1. Hf6SiSn (space group Pm-3): MS-PBEl enthalpy of formation -0.2 eV/atom
2. 2H-NbS2 (space group P63/mmc), +0.75% biaxial strain in the (0001) plane: r2SCAN+D3(BJ) average DOS within approximately ±0.2 eV of the Fermi level 0.915 states/eV per atom, elastic strain energy 1.551 meV atom⁻¹, ⟨σ_∥⟩ (tension positive) 1.842 GPa
3. C14H18Au2Cl4N2 (space group C2/m), +1.5% biaxial strain parallel to (001): r2SCAN+D3(BJ) calculated lowest direct bandgap 1.639 eV
4. Ga5AsSb4 (space group I-4): PBEsol V/N 27 Å³/atom
5. Co3FeNi4 (space group Cm): HISS total magnetic moment per atom 1.5 μ_B/atom
6. WNi4Al3 (space group I4/mmm), +1% uniaxial strain along [001]: r2SCAN+rVV10 V/N 12 Å³/atom
7. Al3Ru2 (space group I4/mmm), uniaxially strained by +1.5% along [100]: HSEsol average DOS within approximately ±0.2 eV of the Fermi level 0.187 states/eV per atom
8. In4IrSc5 (space group P4/mmm): HSE06 average DOS within approximately ±0.2 eV of the Fermi level 0.384 states/eV per atom
9. FeGaPdRh (space group F-43m): OFR2 calculated VBM–CBM gap 0.0 eV
10. Re (space group P6_3/mmc): MS0 calculated VBM–CBM gap 0.0 eV; vs lab value: Re (phase not stated): band gap 0 eV (a metal, no gap)
11. MoPt4 (space group I4/m), -1.2% biaxial strain parallel to (001): MEAM (force field) V/N 15 Å³/atom
12. Ag2CaCs2MgS4 (space group C222): SevenNet-0+D3(BJ) (machine-learned potential) enthalpy of formation -1.2 eV/atom
13. Cu4PtSr (space group P-6m2): SevenNet-l3i5 (machine-learned potential) V/N 17 Å³/atom
14. PSbSr3 (space group Pmmn): PBEsol+D3(BJ) (remark: doubtful: it includes the strain energy of another functional's geometry) enthalpy of formation -1.1 eV/atom
15. Co2FeNPt (space group P4/mmm), +1% biaxial strain parallel to (001): PBEsol total magnetic moment per atom 1.2 μ_B/atom
16. S8Se2Sn4W (space group P3m1): rev-vdW-DF2 V/N 23 Å³/atom
17. AsCa4Cs4PSb2 (space group Fmm2): B3LYP calculated VBM–CBM gap 2.7 eV
18. CuInSn8 (space group C222): PBEsol enthalpy of formation 0.0 eV/atom
19. KRbTe5 (space group Cm): PBEsol mean first-shell distance at the Te site 2.975 Å
20. Al4As3GaN2 (space group I-4m2): PET-OMat-S (machine-learned potential) V/N 17 Å³/atom
21. CuPd9Sn2 (space group P4/mmm): PET-OMat-S (machine-learned potential) elastic stiffness constant C44 66.07 GPa, Poisson's ratio ν_H in the Hill approximation 0.373, longitudinal wave speed c_L in a polycrystal 4.282 km/s, polycrystalline shear wave velocity 1.925 km/s, Debye temperature (elastic) 257.4 K
22. Al3LaPd2RhY2 (space group Amm2), uniaxially strained by -3% along [001]: OFR2 average DOS within approximately ±0.2 eV of the Fermi level 0.648 states/eV per atom
23. NbV6W (space group P4/mmm): SevenNet-l3i5 (machine-learned potential) (remark: without LO-TO splitting) ω_max(Γ) 253 1/cm
24. O3PbSi (space group Pm-3m): PBEsol enthalpy of formation -2.0 eV/atom; vs lab value: O3PbSi (phase not stated): formation enthalpy -1145 kJ/mol (298 K)
25. fergusonite LaNbO4 (space group C2/c): PET-OMat-S (machine-learned potential) (remark: doubtful: the cell is unstable against strain in DFT) G_H 27.86 GPa, Hill-averaged Young's modulus 77.04 GPa, Poisson's ratio ν_H in the Hill approximation 0.383, longitudinal wave speed c_L in a polycrystal 5.095 km/s, polycrystalline shear wave velocity 2.222 km/s, Debye temperature (elastic) 306.3 K
26. Ni4Pd3Pt (space group Cm), ferromagnetic configuration: PBEsol a-axis length 11.15 Å, b-axis length 2.666 Å, c 8.698 Å, crystallographic density D_x 12.21 g cm⁻³, average distance from each atom to its closest neighbor 2.521 Å, interaxial angle β in the conventional cell 128.0 °
27. BCo2 (space group Fddd), spin polarisation off: vdW-DF2 calculated VBM–CBM gap 0.0 eV; vs lab value: BCo2 (I4/mcm): band gap 0 eV (a metal, no gap)
28. Mg7Se5Te2 (space group R3m): PBEsol hole effective mass (harmonic mean over directions) 0.510 m₀
29. Al2InMg2 (space group P2/m): PBEsol (remark: doubtful) average DOS within approximately ±0.2 eV of the Fermi level 0.381 states/eV per atom
30. Bi3Cu4K (space group P4/mmm): PET-OMat-S (machine-learned potential) bulk modulus B 40 GPa
31. AuNb (space group P4/mmm): r2SCAN elastic stiffness constant C13 168.8 GPa, elastic stiffness constant C33 272.2 GPa, elastic stiffness constant C44 116.5 GPa, Poisson's ratio ν_H in the Hill approximation 0.339, longitudinal wave speed c_L in a polycrystal 4.528 km/s, polycrystalline shear wave velocity 2.233 km/s
32. B3ReU (space group P6_3/mmc): LDA (VWN) average DOS within approximately ±0.2 eV of the Fermi level 0.716 states/eV per atom